DFT results

## Nb 2-atom cluster on α-cristobalite SiO$_{2}$(101) with 4.9 F per square nanometre, best structure from the search, no reaction with the substrate
r2SCAN+rVV10 results
remark: this method missed its lab check; rests on an intact structure that is metastable against reacting with the surface; the flat form isn't level
energy per atom to break the cluster up completely into isolated adatoms on the surface: 2.00 eV
detachment energy of one atom to an isolated adatom: 4.00 eV
E$_{form}$ per atom (vs. bulk metal): 4.31 eV
cluster binding energy per atom with respect to atoms in vacuum (> 0 if bound): 2.45 eV

## 6-atom Sn cluster on H-covered Si(100)-(2×1), each dimer atom bearing one H, best structure from the search, no reaction with the substrate
PBEsol results
remark: the same calculation in r2SCAN+rVV10 missed its lab check; the intact adatom is only metastable
energy per atom to break the cluster up completely into isolated adatoms on the surface: 1.35 eV

## W_3 cluster on α-Al$_{2}$O$_{3}$(0001) hydroxylated with 15.3 bridging OH per nm², best structure from the search, no reaction with the substrate
PBEsol results
remark: the same calculation in r2SCAN+rVV10 missed its lab check; the intact adatom is only metastable; rests on an intact structure that is metastable against reacting with the surface
energy per atom to break the cluster up completely into isolated adatoms on the surface: 3.32 eV